Calculated properties

[r2SCAN molecular dynamics] H-passivated 2×1 Ge(100) surface with each dimer atom capped by a single H, recoil ejection of Ge from the surface, outward kick perpendicular to the surface on the Ge atom (4 Ge-Ge surface bonds, 2.72 Å below the top atom), 1.28 nm² supercell at 0 K, one trajectory after 10.96 eV recoil: magnetic moment within the Ge's atomic spheres (at 90.62 fs) = 0.03 μB, magnetic moment within the Ge's atomic spheres (at 108.22 fs) = 0.08 μB, magnetic moment within the Ge's atomic spheres (at 130.22 fs) = 0.00 μB, magnetic moment within the Ge's atomic spheres (at 154.42 fs) = 0.64 μB, magnetic moment within the Ge's atomic spheres (at 185.22 fs) = 0.67 μB, magnetic moment within the Ge's atomic spheres (at 222.62 fs) = 0.71 μB